Calculated properties

| crystal | space group | system | theory | result |
|---|---|---|---|---|
| Zr10AlSnSb4 | I422 | Cd substituting for Sb, 25% Cd | LDA | average DOS within approximately ±0.4 eV of the Fermi level 0.894 states/eV per atom |
| Sr₂TaNbO₆ | No. 123 | neutral Nb-on-Ta antisite (Nb_Ta), 40-atom cell | TM | average DOS within approximately ±0.4 eV of the Fermi level 0.256 states/eV per atom |
| NaAuGe | No. 44 | - | vdW-DF2 | average DOS within approximately ±0.4 eV of the Fermi level 0.297 states/eV per atom |
| Sr₄YSe₅ | No. 87 | Hf replacing Sr (Hf_Sr), 1 in 16 | optB88-vdW | average DOS within approximately ±0.4 eV of the Fermi level 0.262 states/eV per atom |
| RuNi7 | Fm-3m | Cu substituting for Ru, 1 in 4 | r²SCAN | average DOS within approximately ±0.4 eV of the Fermi level 1.053 states/eV per atom; spin polarization near the Fermi level -61.58 %; total magnetization of the cell 25.73 μ_B; largest local spin magnetic moment μ_spin 1.462 μ_B |
| SrPdSb | No. 194 | (112̄0)-oriented surface, 6.7 Å film | GGA-PBEsol | average DOS within approximately ±0.4 eV of the Fermi level 0.941 states/eV per atom |
| MgSc₄RuGa₂ | No. 166 | - | r²SCAN+rVV10 | average DOS within approximately ±0.4 eV of the Fermi level 0.421 states/eV per atom |
| TaW | P-1 | neutral N interstitial, 32-atom cell | r²SCAN | average DOS within approximately ±0.4 eV of the Fermi level 0.575 states/eV per atom |
| CaPt₃P | No. 6 | neutral missing Ca atom (V_Ca), 30-atom cell | HSE06 | average DOS within approximately ±0.4 eV of the Fermi level 0.332 states/eV per atom |
| Ta3Co5 | Cmmm | - | GGA-PBEsol | average DOS within approximately ±0.4 eV of the Fermi level 0.918 states/eV per atom |
| HfW₂TiO₈ | No. 44 | - | vdW-DF3-opt2 | average DOS within approximately ±0.4 eV of the Fermi level 0.421 states/eV per atom |
| Zr2Co12P7 | P-6 | Nb substituting for Zr (18-fold site), 1 in 4 | r²SCAN | average DOS within approximately ±0.4 eV of the Fermi level 0.411 states/eV per atom; spin polarization near the Fermi level 15.34 %; total magnetization of the cell 15.68 μ_B; largest local spin magnetic moment μ_spin 1.249 μ_B |